At the PBE0-D3(BJ)//ωB97X-D3(BJ) level, the oxidative addition reaction Ir(acac)(g) + CH3CH2I(g) → Ir(C2H5)(acac)I(g) (acac: acetylacetonate) (remark: the same calculation in ωB97M-V missed its lab check on transition metals' reaction enthalpies) shows an enthalpy of reaction at 298 K of -355.0 kJ mol⁻¹.
At the ωB97M(2)//PBE0-D3(BJ) level, the gas-phase reaction Al(CH3)BrCl → AlCl + CH3Br (remark: not checked against measurements) shows a reaction enthalpy at 298 K of 276.6 kJ mol⁻¹.
According to CCSD(T)//PBE0-D3(BJ), the gas-phase reaction Si(CH3)3(OH) → Si(CH3)2(O) + CH4 (remark: not checked against measurements) has a reaction enthalpy at 298 K of 162.5 kJ mol⁻¹.
At the PBE0-D3(BJ) level, the gas-phase reaction Mo(O)HBr3 → MoOBr2 + HBr (remark: not checked against measurements) shows a reaction enthalpy at 298 K of 68.8 kJ mol⁻¹ and a ΔS of reaction at T = 298 K and p = 1 bar of 160 J/(mol K).
At the ωB97M(2)//PBE0-D3(BJ) level, the gas-phase reaction GeMe3(NMe2) → GeHMe3 + MeN=CH2 (remark: not checked against measurements) shows a reaction enthalpy at 298 K of 106.0 kJ mol⁻¹.
According to PW6B95-D3(BJ)//ωB97X-D3(BJ), the gas-phase reaction CH3C(O)OH + Si(O)(OSiH3)3 → CH2C(O)OH + Si(OH)(OSiH3)3 (second reactant: a molecular model of a non-bridging oxygen, which is an Si-O radical; surface modeled: silica) (remark: not checked against measurements) has an enthalpy of reaction at 298 K of -92.4 kJ mol⁻¹.
At the r²SCAN+rVV10//PBE0-D3(BJ) level, the gas-phase reaction (CH3)3CNH2 → CH3C(CH3)CH3 + NH2 (remark: not checked against measurements) shows a reaction enthalpy at 298 K of 320.0 kJ mol⁻¹.
According to CCSD(T)//ωB97X-D3(BJ), the metathesis reaction TaBr5 + SiH2Cl2 → TaHBr4 + SiHBrCl2 in the gas phase (remark: not checked against measurements) has an enthalpy of reaction at 298 K of 28.8 kJ mol⁻¹.